Computed values

With DD-PBE0, we obtain for V_O in amorphous In-Ga-Zn-O (In:Ga:Zn = 5:1:6 at. ratio) (sample #2 (162 atoms), Fermi level at the CBM, relative to ½O2) (remark: a learned potential made the glass; not checked against measurements; corrected for the glass's own relaxation) an E_form,min + E_mig (long-range), charge +2 of 3.71 eV.
Calculations on V_O in amorphous In-Ga-Zn-O (In:Ga:Zn = 2:1:3 at. ratio) (sample #5 (162 atoms), Fermi level at the CBM, relative to ½O2) with DD-PBE0 (remark: a learned potential made the glass; not checked against measurements) yield an E_form,min + E_mig (long-range), charge +2 of 3.80 eV.
With HISS, we obtain for hydrogen interstitial (H_i) in a-In-Ga-Zn-O with In:Ga:Zn = 1:3:6 (sample #5 (154 atoms), Fermi level at the CBM, relative to ½H2) (remark: a learned potential made the glass; the activation energy is too high, to judge by measurements; the highest saddle's energy is only estimated) an E_form,min + E_mig (long-range), charge +1 of 0.79 eV.
With DFT-HSE06, we obtain for an O vacancy in amorphous InGaZnO4 (cooled at 3 K/ps) (168-atom sample no. 3, Fermi level at the conduction band minimum, against ½O2) (remark: a learned potential made the glass; not checked against measurements) an E_form,min + E_mig (long-range), charge +2 of 3.51 eV.
Calculations on interstitial hydrogen in amorphous gallium zinc oxide (Ga:Zn = 1:5) (sample #5 (150 atoms), Fermi level at the CBM, relative to ½H2) with HISS (remark: a learned potential made the glass; the activation energy is too high, to judge by measurements) yield an E_form,min + E_mig (long-range), charge +1 of 0.89 eV.
Calculations on interstitial hydrogen in amorphous indium gallium oxide (In:Ga = 2:1) (averaged over samples, Fermi level at E_C, chemical potential from ½H2) with DD-PBE0 (remark: a learned potential made the glass; the activation energy is too high, to judge by measurements) yield an E_form,min + E_mig (long-range), charge +1 of 0.42 eV.
Calculations on interstitial H in amorphous In-Zn oxide (In:Zn = 1:1) (162-atom sample no. 7, Fermi level at the conduction band minimum, against ½H2) with DFT-r2SCAN (remark: a learned potential made the glass; the activation energy is too high, to judge by measurements) yield an E_form,min + E_mig (long-range), charge +1 of -0.39 eV.
With HISS, we obtain for hydrogen interstitial (H_i) in a-In-Ga-Zn-O with In:Ga:Zn = 2:2:1 (sample #2 (168 atoms), Fermi level at the CBM, relative to ½H2) (remark: a learned potential made the glass; the activation energy is too high, to judge by measurements) an E_form,min + E_mig (long-range), charge +1 of 0.71 eV.
Calculations on V_O in amorphous In-Ga-Zn-O (In:Ga:Zn = 1:2:1 at. ratio) (sample #2 (171 atoms), Fermi level at the CBM, relative to ½O2) with HISS (remark: a learned potential made the glass; not checked against measurements; corrected for the glass's own relaxation) yield an E_form,min + E_mig (long-range), charge +2 of 4.45 eV.
Calculations on hydrogen interstitial (H_i) in a-In-Ga-Zn-O with In:Ga:Zn = 10:1:1 (sample #7 (177 atoms), Fermi level at the CBM, relative to ½H2) with DD-PBE0 (remark: a learned potential made the glass; the activation energy is too high, to judge by measurements) yield an E_form,min + E_mig (long-range), charge +1 of 0.16 eV.
With HSE06 (relaxed in HSE06), we obtain for V_O in amorphous In-Ga-Zn-O (In:Ga:Zn = 3:1:2 at. ratio) (sample #3 (168 atoms), Fermi level at the CBM, relative to ½O2) (remark: a learned potential made the glass; not checked against measurements; corrected for the glass's own relaxation) an E_form,min + E_mig (long-range), charge +2 of 3.33 eV.
Calculations on hydrogen interstitial (H_i) in a-In-Ga-Zn-O with In:Ga:Zn = 5:1:3 (sample #6 (168 atoms), Fermi level at the CBM, relative to ½H2) with DFT-HSE06 (remark: a learned potential made the glass; the activation energy is too high, to judge by measurements) yield an E_form,min + E_mig (long-range), charge +1 of 0.01 eV.
With DD-PBE0, we obtain for missing oxygen atom in the amorphous In2O3 network (sample #7 (180 atoms), Fermi level at the CBM, relative to ½O2) (remark: a learned potential made the glass; not checked against measurements; corrected for the glass's own relaxation) an E_form,min + E_mig (long-range), charge +2 of 3.20 eV.
With DFT-r2SCAN, we obtain for V_O in amorphous In-Ga-Zn-O (In:Ga:Zn = 3:2:1 at. ratio) (sample #5 (174 atoms), Fermi level at the CBM, relative to ½O2) (remark: a learned potential made the glass; not checked against measurements) an E_form,min + E_mig (long-range), charge +2 of 3.31 eV.
Calculations on V_O in amorphous In-Ga-Zn-O (In:Ga:Zn = 4:2:3 at. ratio) (sample #1 (168 atoms), Fermi level at the CBM, relative to ½O2) with DD-PBE0 (remark: a learned potential made the glass; not checked against measurements) yield an E_form,min + E_mig (long-range), charge +2 of 4.33 eV.
With DD-PBE0, we obtain for hydrogen interstitial (H_i) in a-In-Ga-Zn-O with In:Ga:Zn = 2:1:1 (averaged over samples, Fermi level at E_C, chemical potential from ½H2) (remark: a learned potential made the glass; the activation energy is too high, to judge by measurements) an E_form,min + E_mig (long-range), charge +1 of 0.47 eV.
With HISS, we obtain for interstitial hydrogen in amorphous gallium zinc oxide (Ga:Zn = 2:1) (sample #5 (168 atoms), Fermi level at the CBM, relative to ½H2) (remark: a learned potential made the glass; the activation energy is too high, to judge by measurements) an E_form,min + E_mig (long-range), charge +1 of 1.45 eV.
With DFT-HSE06, we obtain for interstitial H in amorphous In-Sn-Zn oxide (In:Sn:Zn = 3:1:2) (145-atom sample no. 1, Fermi level at the conduction band minimum, against ½H2) (remark: a learned potential made the glass; the activation energy is too high, to judge by measurements) an E_form,min + E_mig (long-range), charge +1 of -0.09 eV.
Calculations on interstitial H in amorphous In-Zn oxide (In:Zn = 5:1) (174-atom sample no. 7, Fermi level at the conduction band minimum, against ½H2) with HISS (remark: a learned potential made the glass; the activation energy is too high, to judge by measurements) yield an E_form,min + E_mig (long-range), charge +1 of 0.05 eV.
Calculations on hydrogen interstitial (H_i) in a-In-Ga-Zn-O with In:Ga:Zn = 1:3:2 (sample #3 (168 atoms), Fermi level at the CBM, relative to ½H2) with HISS (remark: a learned potential made the glass; the activation energy is too high, to judge by measurements; the highest saddle's energy is only estimated) yield an E_form,min + E_mig (long-range), charge +1 of 1.28 eV.
With HISS, we obtain for interstitial hydrogen in amorphous indium zinc oxide (In:Zn = 1:3) (sample #2 (153 atoms), Fermi level at the CBM, relative to ½H2) (remark: a learned potential made the glass; the activation energy is too high, to judge by measurements) an E_form,min + E_mig (long-range), charge +1 of 0.41 eV.
With DD-PBE0, we obtain for interstitial hydrogen in amorphous indium gallium oxide (In:Ga = 1:2) (sample #3 (180 atoms), Fermi level at the CBM, relative to ½H2) (remark: a learned potential made the glass; the activation energy is too high, to judge by measurements) an E_form,min + E_mig (long-range), charge +1 of 0.85 eV.
Calculations on interstitial hydrogen in amorphous indium zinc oxide (In:Zn = 2:1) (sample #2 (168 atoms), Fermi level at the CBM, relative to ½H2) with DFT-r2SCAN (remark: a learned potential made the glass; the activation energy is too high, to judge by measurements) yield an E_form,min + E_mig (long-range), charge +1 of -0.40 eV.
Calculations on V_O in amorphous In-Ga-Zn-O (In:Ga:Zn = 4:1:1 at. ratio) (sample #4 (174 atoms), Fermi level at the CBM, relative to ½O2) with HSE06 (relaxed in HSE06) (remark: a learned potential made the glass; not checked against measurements; corrected for the glass's own relaxation) yield an E_form,min + E_mig (long-range), charge +2 of 2.60 eV.